Calculated properties

| crystal | symmetry | case | theory | remark | result |
|---|---|---|---|---|---|
| B37N35 | Cm | (110) surface | r²SCAN | may be polar | surface energy σ 4.94 J m-2 |
| BaNi3As2 | C2/m | (001) surface | the study of adsorption in HSE06+D4 (starting from r²SCAN's structures) | - | H adsorption energy (HSE06+D4) -0.32 eV; S adsorption energy (HSE06+D4) -1.48 eV; difference in adsorption energies ΔE_ads(H) − ΔE_ads(S) from D4-corrected HSE06 1.16 eV |
| CuAu-ordered In₀.₅Ga₀.₅Sb | - | - | r²SCAN+rVV10 | - | B0 50 GPa |
| BiTa₈V₇O₄₀ | Cm | - | r²SCANh | - | calculated band gap Eg 2.78 eV |